At the dielectric-dependent range-separated hybrid r2SCAN level, aluminum substituting for germanium in a free-standing black-phosphorus-like puckered GeSe monolayer shows a preferred charge state when the Fermi level lies at the middle of the band gap of 0.00 e, a most positive thermodynamically stable charge of 1 e and a lowest stable charge state of -1 e.
According to r2SCAN+rVV10, Zr on Mo's site beside O on S's site in free-standing monolayer 2H-MoS2 has a preferred charge state when the Fermi level lies at the middle of the band gap of -1 e.
According to HSE06 hybrid DFT, Nb_Pd in free-standing monolayer penta-PdSe2 (remark: a charge is only barely stable) has a preferred charge state when the Fermi level lies at the middle of the band gap of 0.00 e, a most positive thermodynamically stable charge of 1 e and a lowest stable charge state of -1 e.
According to r2SCAN+rVV10, N on Te's site beside N on Te's site in the same plane in free-standing monolayer 2H-MoTe2 has a preferred charge state when the Fermi level lies at the middle of the band gap of 0.00 e.
According to dielectric-dependent range-separated hybrid r2SCAN, the Ni adatom on freestanding monolayer β-antimonene has a preferred charge state when the Fermi level lies at the middle of the band gap of 0.00 e, a most positive thermodynamically stable charge of 1 e and a lowest stable charge state of -1 e.
According to HSE06 hybrid DFT, W on the Hf site with a neighbouring S vacancy in a free-standing 1T-HfS2 monolayer (remark: a further charge may be stable; a charge is only barely stable) has a preferred charge state when the Fermi level lies at the middle of the band gap of 1 e, a most positive thermodynamically stable charge of 2 e and a lowest stable charge state of -1 e.
According to dielectric-dependent range-separated hybrid r2SCAN, Pt substituting for P in free-standing puckered monolayer black phosphorus has a preferred charge state when the Fermi level lies at the middle of the band gap of 0.00 e, a most positive thermodynamically stable charge of 1 e and a lowest stable charge state of -1 e.
According to r2SCAN+rVV10, Te on S's site beside a vacancy of S in the same plane in free-standing monolayer 2H-WS2 has a preferred charge state when the Fermi level lies at the middle of the band gap of 0.00 e.
At the r2SCAN+rVV10 level, a single gold atom adsorbed on a suspended BiOCl monolayer shows a preferred charge state when the Fermi level lies at the middle of the band gap of 1 e.